When dissolved Fe in silver [#225] is calculated with optB86b-vdW on r2SCAN geometries (remark: the same calculation in r2SCAN missed its lab check on differences between solutes), the equilibrium activation energy for diffusion by the vacancy mechanism, relative to its most stable site is 1.72 eV.